First-principles data

Ti<sub>5</sub>Ga (Cmmm, No. 65)
functional: PBEsol+DMFT
largest long-lived d-shell local moment in the paramagnetic state: 0.268 μ_B
maximum equal-time d-shell moment: 1.677 μ_B
ratio of the quasiparticle effective mass to the band mass: 1.246